We ran r2SCAN+rVV10 on CaSrCs2Cl6 (Fm-3m, No. 225) and found that its Cs 5p orbital occupancy per atom is 6.0, its occupied Cs 5p band center relative to the valence band maximum is -6.00 eV, its Cl 3p orbital occupancy per atom is 5.8 and its occupied Cl 3p band center relative to the valence band maximum is -0.87 eV.